{"compound": "(10-10) La₆IrSn₂ surface", "space_group": "P-62m", "system": "14.7 Å film", "method": "HSE06 hybrid DFT", "work function [eV]": 2.44}